{"formula": "bixbyite Y2O3", "case": "N-Ca pair (N_O–Ca_Y), charge +3, C1 symmetry, local vibrational mode: the 2nd highest of 3, an asymmetric O-N-O stretch", "xc": "PBEsol at r2SCAN's lattice", "remark": "its lab check passed, but had no case like this", "harmonic wavenumber [cm-1]": 896}
{"formula": "CaF2", "sg": "Fm-3m", "case": "Cr migration by the interstitial mechanism, path: the lowest for long-range travel, charge +3", "xc": "GGA-PBEsol", "remark": "not checked against measurements", "migration barrier [eV]": 1.97, "migration volume (positive if pressure raises the barrier) [Å³]": 6.2}
{"formula": "pristine Rh(111) slab", "case": "band of the Hf-Cl stretch of Cl bonded to Hf (one mode per cell) at the reacting site after the step HfCl4 → HfCl3* + Cl*, 1.0 nm² surface cell", "xc": "GGA-PBEsol", "remark": "the product may have lower forms", "mean length of the stretching bonds [Å]": 2.327}
{"formula": "clean (-111) surface of HfO2 in the monoclinic phase", "case": "band of the antisymmetric deformation of CH3 bonded to Si (mixed with the umbrella of CH3 bonded to N; 4 modes per cell) at the reacting site after the step SiMe2(NMe2)2 → SiMe2(NMe2)* + NMe2*, 1.3 nm² surface cell", "xc": "rev-vdW-DF2", "remark": "such values missed their lab check in r2SCAN+rVV10; the product may have lower forms", "harmonic wavenumber (intensity-weighted mean) [cm-1]": 1404}
{"formula": "aqueous Si–N bond breaking in Si(NH2)2F–N(SiH3)2 (model cluster for silicon nitride) by the HO2⁻ ion without breaking its O–O bond", "case": "microsolvated by 3 extra waters, 1 mol/L etchant, associative route", "xc": "r2SCAN-D4/SMD//B3LYP-D4", "remark": "this method missed its lab check", "Gibbs energy of the third intermediate relative to the separated reactants (adduct, 25 °C) [kJ/mol]": -45.4, "Gibbs energy of the fourth transition state relative to the separated reactants (H transfer, 25 °C) [kJ/mol]": -26.9, "Gibbs energy of the fourth intermediate relative to the separated reactants (adduct, 25 °C) [kJ/mol]": -21.1, "Gibbs energy of the fifth transition state relative to the separated reactants (Si-N breaks and H transfer, 25 °C) [kJ/mol]": 27.6, "Gibbs energy of the product complex relative to the separated reactants (25 °C) [kJ/mol]": -40.0}
{"formula": "amorphous indium gallium zinc oxide with an atomic ratio of In:Ga:Zn = 4:1:1", "case": "O atom (bonded to 3 In and 1 Zn at 1.94 to 2.20 Å), pristine, quenched model 7", "xc": "HSE06 on r2SCAN geometries", "remark": "such values missed their lab check; a learned potential made the glass", "quadrupole coupling C_Q of ¹⁷O [MHz]": -2.90}
{"formula": "regular-density glassy SiO2 (structure created by bond switching)", "case": "reaction Si-O + HBr → Si-Br + H-O of one molecule with one Si-O bond, a single typical 1.61 Å bond between the attacked Si (bound to 4 O) and the leaving O (bound to 2 Si, bond angle 146°)", "xc": "transition-state theory on r2SCAN+rVV10", "remark": "not checked against measurements; the glass is a bond-switching model; the attacked bond doesn't fully break; no tunnelling or back reaction", "log10 of the prefactor in s⁻¹ (including the zero-point term, 900 °C)": 12.3}
{"formula": "Zn at the Σ3 (111)[1-10] symmetric tilt grain boundary (coherent twin) in fcc Ir", "case": "substituting for Ir, 5.21 solute atoms per nm²", "xc": "r²SCAN", "shortest Zn-Ir distance [Å]": 2.71, "Bader charge of the Zn solute [e]": 0.67, "expansion normal to the boundary, relative to the clean one [Å]": -0.02}
{"formula": "fluorinated (-111) facet of m-ZrO2 carrying 18.0 F per square nanometre", "case": "top Zr atom (originally bonded to 6 F; already out on the surface, 6.4 Å from its lattice site) carrying 1 N2H4, with surface reconstruction, 1.33 nm² surface cell", "xc": "r2SCAN+rVV10", "remark": "a state may be metastable; includes a rearrangement of the surface; the surface has many rebuilt forms, and lower ones may exist; the surface is metastable, as it has a lower form", "Bader charge of the Zr atom [e]": 2.77, "total Bader charge of the ligands [e]": 0.20, "outward displacement of the Zr atom [Å]": -1.44, "length of the Zr atom's shortest bond to the surface [Å]": 2.07, "number of the Zr atom's remaining bonds to the surface": 5}
{"formula": "amorphous indium gallium oxide with an atomic In:Ga ratio of 1:5", "case": "Ga atom (bonded to 4 O; 3.15 Å from the defect) at an O vacancy (charge +2; the missing O was bonded to 1 In and 2 Ga; nearest metals Ga at 2.1 Å, Ga at 2.3 Å, In at 2.4 Å, Ga at 3.1 Å and Ga at 3.2 Å)", "xc": "r²SCAN", "remark": "such values missed their lab check; a learned potential made the glass; includes a lasting rearrangement of the glass", "quadrupole coupling C_Q of ⁷¹Ga [MHz]": 14.1, "field-gradient asymmetry η": 0.83}
{"formula": "Zn atom migration along the coincidence-matched Rh(111)/TiN(111) heterointerface with Ti-terminated TiN", "case": "periodic interface cell with 16:13 surface cells, 13.9° between the lattices, TiN strain -0.4% × -0.4%", "xc": "r²SCAN", "remark": "this method missed its lab check; an idealized interface; metastable, as the host can rebuild around the defect", "segregation energy from its most stable site in bulk Rh (negative if bound) [eV]": -0.15}
{"formula": "Si", "case": "Sb-Au pair (Sb_Si–Au_Si), lowest-energy configuration for each charge state", "xc": "HSE06", "relaxation volume (charge -1, Fermi level at the valence band top) [Å³]": 15.0, "relaxation volume (charge -1, Fermi level at the conduction band bottom) [Å³]": 17.8, "slope of the formation energy with tensile biaxial strain in the (001) plane (charge -1, Fermi level at the valence band top, minimum over orientations) [meV/%]": -159, "slope of the formation energy with tensile biaxial strain in the (001) plane (charge -1, Fermi level at the valence band top, maximum over orientations) [meV/%]": -93, "slope of the formation energy with tensile strain under uniaxial stress along [110] (charge -1, Fermi level at the valence band top, minimum over orientations) [meV/%]": -97, "slope of the formation energy with tensile strain under uniaxial stress along [110] (charge -1, Fermi level at the valence band top, maximum over orientations) [meV/%]": -18}
{"formula": "zinc-blende GaAs", "sg": "F-43m", "case": "Au on Ga's site, in its lowest form at each charge", "xc": "r²SCAN", "transition level above valence band (-1/-2) [eV]": 0.60, "pressure coefficient of the transition level's height above the valence band (-1/-2) [meV/GPa]": 12, "pressure coefficient of the transition level's depth below the conduction band (-1/-2) [meV/GPa]": 99}
{"formula": "GeS2 (amorphous)", "case": "one CO2 molecule, most stable site in a single supercell, center 2.73 Å from the nearest unperturbed host atom, shortest guest–host distance d(O–S) = 2.97 Å, static", "xc": "r2SCAN+rVV10", "remark": "a learned potential made the glass", "harmonic wavenumber of the guest with the glass held still (highest mode) [cm-1]": 2390, "harmonic wavenumber of the guest with the glass held still (2nd highest mode) [cm-1]": 1350, "harmonic wavenumber of the guest with the glass held still (3rd highest mode) [cm-1]": 610, "harmonic wavenumber of the guest with the glass held still (4th highest mode) [cm-1]": 580, "harmonic wavenumber of the guest with the glass held still (5th highest mode) [cm-1]": 150, "harmonic wavenumber of the guest with the glass held still (6th highest mode) [cm-1]": 120}
{"formula": "the reaction Al(N(CH3)2)3* + ZrCl4* → Al(N(CH3)2)3Cl* + ZrCl3* on Al-terminated D023-ZrAl3(110)", "xc": "optB88-vdW//rev-vdW-DF2", "remark": "the same calculation in rev-vdW-DF2 missed its lab check", "activation barrier from the separately adsorbed reactants [eV]": 1.35}
{"formula": "clean Ge(111) 2×2 surface with Ge adatoms", "case": "reaction Si3H8(g) → Si2H5* + SiH3* (dissociative adsorption; Si2H5 goes to the Ge rest atom and SiH3 to the Ge adatom) at an adatom and the nearest rest atom (bare Ge and bare Ge), 1.66 nm² supercell", "xc": "RPBE//r2SCAN+rVV10", "remark": "not checked against measurements", "adsorption energy before reaction (negative if bound) [eV]": 0.27, "reaction energy (from the separated reactants to the product) [eV]": -0.45}